Calculated properties

r2SCAN with semicore states predicts that an O atom (bonded to 1 In, 1 Ga and 1 Zn at 1.84 to 2.06 Å) in amorphous In-Ga-Zn-O (In:Ga:Zn = 1:2:1) (quenched, defect-free, sample ID 8) (remark: such values missed their lab check; a learned potential made the glass) has a ¹⁷O quadrupolar coupling constant C_Q of 5.22 MHz. LAK on r2SCAN geometries predicts that an O atom (bonded to 2 Ga and 1 Zn; to 2 Ga and 2 Zn without the defect; 3.00 Å from the defect) at an O vacancy with one H 3.9 Å away (charge -1; as H on metal; the missing O was bonded to 1 Ga and 3 Zn; the metals nearest to the vacant site are Zn at 1.5 Å, Zn at 1.6 Å, Zn at 1.8 Å, Zn at 2.0 Å and Zn at 3.3 Å) in Ga-Zn-O in the amorphous phase (Ga:Zn at. ratio 1:2) (remark: such values missed their lab check; a learned potential made the glass; metals trap two of the electrons, and in HSE06 such forms are almost never as stable as charge +1) has a ¹⁷O quadrupolar coupling constant C_Q of 4.39 MHz. LAK on r2SCAN geometries gives an O atom (bonded to 3 Ga; to 2 Ga and 1 Zn without the defect; 2.02 Å from the defect) at an O vacancy holding one H (charge +1; as H on metal; the missing O was bonded to 2 Ga and 1 Zn; nearest metals Ga at 1.6 Å, Zn at 1.9 Å, Ga at 2.1 Å, Zn at 3.4 Å and Zn at 3.7 Å) in Ga-Zn-O in the amorphous phase (Ga:Zn at. ratio 2:1) (remark: such values missed their lab check; a learned potential made the glass) a ¹⁷O quadrupolar coupling constant C_Q of 4.89 MHz. LAK on r2SCAN geometries predicts that an O atom (bonded to 4 Ga at 1.89 to 2.27 Å) in In-Ga-O in the amorphous phase (In:Ga at. ratio 1:5) (quenched, defect-free, sample ID 5) (remark: such values missed their lab check; a learned potential made the glass; the sign means little, as η is near 1) has a ¹⁷O quadrupolar coupling constant C_Q of 3.34 MHz. r2SCAN with semicore states predicts that an O atom (bonded to 3 In at 2.06 to 2.13 Å) in amorphous In-Ga-Zn-O (In:Ga:Zn = 3:1:1) (quenched, defect-free, sample ID 5) (remark: such values missed their lab check; a learned potential made the glass) has a ¹⁷O quadrupolar coupling constant C_Q of 2.65 MHz. HSE06 on r2SCAN geometries gives an O atom (bonded to 3 In; 3.79 Å from the defect) at interstitial H (charge -1; as a hydroxyl; nearest metals In at 2.5 Å, In at 2.6 Å, In at 2.8 Å, In at 2.8 Å and In at 3.0 Å) in amorphous form of In2O3 (remark: such values missed their lab check; a learned potential made the glass; it may ionize in a larger cell; metals trap two of the electrons, and in HSE06 such forms are almost never as stable as charge +1; includes a lasting rearrangement of the glass) a ¹⁷O quadrupolar coupling constant C_Q of 3.43 MHz. HSE06 on r2SCAN geometries predicts that an O atom (bonded to 1 In, 1 Ga and 1 Zn; 3.01 Å from the defect) at an O vacancy (charge 0; the missing O was bonded to 3 In; nearest metals In at 1.4 Å, In at 2.1 Å, In at 2.2 Å, Ga at 3.1 Å and Zn at 3.3 Å) in amorphous In-Ga-Zn-O (In:Ga:Zn = 2:3:1) (remark: such values missed their lab check; a learned potential made the glass) has a ¹⁷O quadrupolar coupling constant C_Q of 2.76 MHz. LAK on r2SCAN geometries predicts that an O atom (bonded to 2 Ga and 2 Zn at 1.85 to 2.21 Å) in Ga-Zn-O in the amorphous phase (Ga:Zn at. ratio 1:1) (quenched, defect-free, sample ID 7) (remark: such values missed their lab check; a learned potential made the glass) has a ¹⁷O quadrupolar coupling constant C_Q of 3.51 MHz. HSE06 on r2SCAN geometries gives an O atom (bonded to 4 In; 3.77 Å from the defect) at an O vacancy with one H 2.8 Å away (charge -1; as H on metal; the missing O was bonded to 2 In and 1 Zn; the metals nearest to the vacant site are In at 1.8 Å, Zn at 1.9 Å, In at 2.5 Å, Zn at 2.7 Å and In at 3.6 Å) in amorphous In-Zn oxide (In:Zn = 5:1) (remark: such values missed their lab check; a learned potential made the glass; it may ionize in a larger cell; metals trap two of the electrons, and in HSE06 such forms are almost never as stable as charge +1) a ¹⁷O quadrupolar coupling constant C_Q of 2.47 MHz. HSE06 on r2SCAN geometries predicts that an O atom (bonded to 2 In and 2 Ga; to 2 In and 1 Ga without the defect; 3.15 Å from the defect) at interstitial H (charge -1; as a hydroxyl; nearest metals In at 2.6 Å, In at 2.6 Å, Ga at 2.7 Å, In at 2.7 Å and Ga at 3.0 Å) in amorphous In-Ga-Zn-O (In:Ga:Zn = 3:2:1) (remark: such values missed their lab check; a learned potential made the glass; it may ionize in a larger cell; metals trap two of the electrons, and in HSE06 such forms are almost never as stable as charge +1) has a ¹⁷O quadrupolar coupling constant C_Q of -2.32 MHz. LAK on r2SCAN geometries gives an O atom (bonded to 2 In and 2 Zn; 3.25 Å from the defect) at an O vacancy (charge +2; the missing O was bonded to 1 In, 1 Ga and 2 Zn; nearest metals Zn at 2.2 Å, Ga at 2.3 Å, Zn at 2.4 Å, In at 2.6 Å and Zn at 3.4 Å) in amorphous In-Ga-Zn oxide (In:Ga:Zn = 2:1:3) (remark: such values missed their lab check; a learned potential made the glass) a ¹⁷O quadrupolar coupling constant C_Q of -2.25 MHz. HSE06 on r2SCAN geometries predicts that an O atom (bonded to 1 In, 1 Ga and 2 Zn; 3.76 Å from the defect) at interstitial H (charge -1; as a hydroxyl; nearest metals Zn at 2.3 Å, In at 2.5 Å, Ga at 2.8 Å, In at 3.0 Å and Zn at 3.2 Å) in amorphous In-Ga-Zn oxide (In:Ga:Zn = 5:1:6) (remark: such values missed their lab check; a learned potential made the glass; it may ionize in a larger cell; metals trap two of the electrons, and in HSE06 such forms are almost never as stable as charge +1; includes a lasting rearrangement of the glass; the sign means little, as η is near 1) has a ¹⁷O quadrupolar coupling constant C_Q of 2.16 MHz. LAK on r2SCAN geometries predicts that an O atom (bonded to 2 In and 1 Ga; 3.95 Å from the defect) at interstitial H (charge +1; as a hydroxyl; nearest metals Ga at 2.5 Å, Ga at 2.7 Å, Ga at 2.7 Å, In at 2.7 Å and Ga at 3.3 Å) in amorphous In-Ga oxide (In:Ga = 1:2) (remark: such values missed their lab check; a learned potential made the glass) has a ¹⁷O quadrupolar coupling constant C_Q of 5.18 MHz. HSE06 on r2SCAN geometries gives an O atom (bonded to 4 Zn; 3.47 Å from the defect) at an O vacancy with one H 2.3 Å away (charge -1; as H on metal; the missing O was bonded to 2 Ga and 1 Zn; the metals nearest to the vacant site are Ga at 1.6 Å, Ga at 1.8 Å, Zn at 2.5 Å, Zn at 2.9 Å and Zn at 3.3 Å) in Ga-Zn-O in the amorphous phase (Ga:Zn at. ratio 1:5) (remark: such values missed their lab check; a learned potential made the glass; metals trap two of the electrons, and in HSE06 such forms are almost never as stable as charge +1) a ¹⁷O quadrupolar coupling constant C_Q of -1.61 MHz. HSE06 on r2SCAN geometries gives an O atom (bonded to 2 In and 2 Zn; to 1 In and 2 Zn without the defect; 3.69 Å from the defect) at interstitial H (charge +1; as a hydroxyl; nearest metals In at 2.6 Å, Zn at 2.6 Å, In at 2.6 Å, In at 2.7 Å and In at 3.2 Å) in amorphous In-Zn oxide (In:Zn = 1:1) (remark: such values missed their lab check; a learned potential made the glass) a ¹⁷O quadrupolar coupling constant C_Q of -2.34 MHz. r²SCAN predicts that an O atom (bonded to 1 In and 2 Ga; 3.64 Å from the defect) at interstitial H (charge -1; as H on metal; nearest metals In at 1.8 Å, In at 2.0 Å, Ga at 2.4 Å, Ga at 3.3 Å and Ga at 3.6 Å) in In-Ga-O in the amorphous phase (In:Ga at. ratio 2:1) (remark: such values missed their lab check; a learned potential made the glass; usually not the lowest form at this charge) has a ¹⁷O quadrupolar coupling constant C_Q of 2.84 MHz and a ηQ of 0.67.